DFT results

When the band of the antisymmetric C-H stretch of CH3 bonded to three Ru (one mode per cell) at the reacting site before the step Me* + H* → CH4 (earlier: CH4 dissociates at a bond to H) on bare (0001)-oriented Ru (1.0 nm² surface cell) is calculated with rev-vdW-DF2 (remark: such values missed their lab check in r2SCAN+rVV10), the harmonic wavenumber is 2707 cm-1. When the band of the umbrella of CH3 bonded to N (mixed with the antisymmetric deformation of CH3 bonded to Si; 2 modes per cell) at the reacting site after the step N-H* + SiMe3(NMe2) → N-SiMe2(NMe2)* + CH4 on (0001) face of beta-Si3N4 carrying 6.0 NH2 sites and 6.0 NH sites per nm² (1.5 nm² surface cell) is calculated with r2SCAN+rVV10 (remark: such values missed their lab check in r2SCAN+rVV10; the product may have lower forms), the harmonic wavenumber (intensity-weighted mean) is 1445 cm-1 and the harmonic wavenumber with D in place of H is 1098 cm-1.